Compound & Space group & Case & Functional & Result \\
\hline
InAl$_{2}$NP$_{2}$(100) slab & No. 44 & film 5.6 angstroms in thickness & LDA & E$_{vac}$ − E$_{CBM}$ 4.71 eV \\
Y$_{5}$SiSe$_{5}$(010) slab & No. 12 & film 8.5 angstroms in thickness & HISS & DOS near E$_{F}$ (about ±0.2 eV) 0.301 states/eV per atom \\